- ZnGa2S4 in Fd-3m: PBE+D3(BJ) E − E(I-4) 85.05 meV/atom
- tetragonal LiH2N in P42/ncm, No. 138: r2SCAN+D3(BJ) (remark: doubtful: it includes the strain energy of another functional's geometry) E − E(I-4) 25.97 meV/atom
- ZnIn2Se4 in Fd-3m: PBE+D4 E − E(I-4) 39.74 meV/atom